First-principles data

compound  symmetry  system  method  average volume per atom [Å^3/atom]
PtPdSi<sub>2</sub>  Pmc2<sub>1</sub>, No. 26  -  PBEsol  14.7
In<sub>4</sub>Al<sub>2</sub>P<sub>3</sub>As<sub>3</sub>  P3m1, No. 156  -  SevenNet-l3i5 (machine-learned potential)  26.0
WCoGe  P-62m  -2% biaxial strain in the (10-10) plane  PET-OMat-S (machine-learned potential)  13.3
NiSb<sub>2</sub>F<sub>12</sub>  P-1, No. 2  -  rev-vdW-DF2  13.1
Cd<sub>3</sub>ZnSe<sub>4</sub>  P2<sub>1</sub>, No. 4  +0.5% [001] uniaxial strain  PBE  27.8
VAl<sub>5</sub>  R-3c, No. 167  -  PET-MAD-S 1.6 (machine-learned potential)  14.9
TaHfSe<sub>4</sub>  P-6m2, No. 187  -  vdW-DF-cx  22.3
Al<sub>3</sub>InAs<sub>4</sub>  P-43m, No. 215  -0.5% [110] uniaxial strain  MACE-MPA-0+D3(BJ) (machine-learned potential)  24.0
Al<sub>4</sub>GaP<sub>4</sub>Sb  Cm, No. 8  biaxially strained by -3% in the (001) plane  PBE  21.7
Cd<sub>3</sub>Se<sub>2</sub>Te  Cmc2<sub>1</sub>, No. 36  -1.2% [100] uniaxial strain  PET-OMAD-S+D3(BJ) (machine-learned potential)  28.9
MgZnTe<sub>2</sub>  P3m1, No. 156  biaxially strained by -1% in the (0001) plane  PBE  31.6
CdGeSb4P2  P-6m2  at 3 GPa  PET-OMat-S (machine-learned potential)  23.2